Simulation summary

Q: What does DFT-PBE give for Bi2NbMn (P-3m1, trigonal)?
A: The ρ is 9.890 g cm⁻³, the mean nearest-neighbor separation is 2.853 Å, the length of lattice vector a is 4.151 Å, the unit cell dimension c is 6.365 Å and the ⟨d⟩ from the Bi site to its 6 NNs is 2.878 Å.

Task: estimate the DFT-PBE result for Ni9Fe2Mn (Cmmm, orthorhombic) ((100) in-plane biaxial strain of -1.5%).
Answer: net magnetization 1.20 μB/atom

Task: estimate the DFT-PBEsol result for a two-dimensional structure of molybdenum diselenide (MoSe2) (uniaxial ΔL/L_0 = +2.4% along the in-plane direction orthogonal to a shortest lattice vector).
Answer: min. optical phonon freq. at Γ (imag. as negative) 165.5 cm⁻¹

Task: estimate the DFT-PBEsol result for Zr2HfN3 (Cmcm, orthorhombic).
Answer: enthalpy of formation -1.97 eV/atom